Simulation summary

CoPt2Ni intermetallic in R-3m, #166, (11-20) slab, 8.0 Å thick by HSE06 hybrid DFT => calculated band gap 0.0 eV